Simulation summary

Calculations on Y2Ca [No. 139] with DFT (r2SCAN) yield a ħω_p of 2.38 eV, a vF,rms of 2.91 ×10⁵ m/s, a ρ0λ product of 27.6 ×10⁻¹⁶ Ω m², a minimum unscreened plasma frequency of 1.68 eV, a largest principal plasma frequency of 2.66 eV and a resistivity–mean free path product along the best axis of 22.4 ×10⁻¹⁶ Ω m².
With DFT (r2SCAN), we obtain for GaSrGe [No. 156] a Fermi-level density of states of 0.38 per eV per atom.
Calculations on Sr3P2S8 [R-3c] with r2SCAN+rVV10 yield an energy offset between the first and second valence bands of 0.00 eV.
With DFT (r2SCAN), we obtain for LaYO2(CN2) [P3m1] an in-plane (ab) electron effective mass of 1.3 m0 and an electron effective mass along c of 7.9 m0.
Calculations on CaEu2Te3 [P-3m1] with r2SCAN+rVV10 yield a ΔEf of -1.95 eV/atom.
With DFT (r2SCAN), we obtain for GaZnNiCo [No. 216] a ΔEf of -0.24 eV/atom.
With DFT (r2SCAN), we obtain for ReB2-type RuB2 [P63/mmc] a CIELAB lightness L* of 75, a color coordinate a* of -2, a color parameter b* of 5 and a C*ab of 5.
With DFT (r2SCAN), we obtain for Sc2CoPd [P4/mmm] a spectral extent of optical hyperbolicity of 0.00 eV and a mean imaginary dielectric constant ε₂ due to interband transitions at wavelengths of 800 to 2500 nm of 18.